When rhombohedral manganese(III) sulfide [#167] is calculated with r2SCAN, the magnetic moment per atom is 0.00 Bohr magnetons per atom.